Simulation summary

Calculations on RbLaTiSe4 (rubidium lanthanum titanium selenide) in P21/m with r²SCAN+rVV10 yield a formation energy of -1.74 eV/atom.
Calculations on InS (indium sulfide) in C2/m with r²SCAN+rVV10 yield an average Bader charge of In of 0.98 e and an average Bader charge of S of -0.98 e.
With r2SCAN, we obtain for intermetallic Zr3Rh2Au in P4/mmm a spectral position of the reflectivity minimum of 480 nm and a R_min at the reflectivity dip of 32 %.
Calculations on NiRh6Zn in C2/m with r2SCAN yield an elastic stiffness C46 of 0.0 GPa.
Calculations on Na2TlCeI6 (sodium thallium cerium iodide) in R3 with HSE06 yield a calculated band gap of 3.85 eV.
With r2SCAN, we obtain for Ti2FeCoIr2Al2 in P-4m2 a mean atomic volume of 13.3 Å^3/atom.
With r2SCAN, we obtain for Fr2PbF6 (francium lead fluoride) in P-3m1 a m_e* in the ab plane of 0.93 m_0 and an effective electron mass in the c direction of 0.97 m_0.
With r2SCAN, we obtain for intermetallic Sc2TaCo2 in Immm a maximum local spin magnetic moment μ_spin within a sphere of 0.42 μB.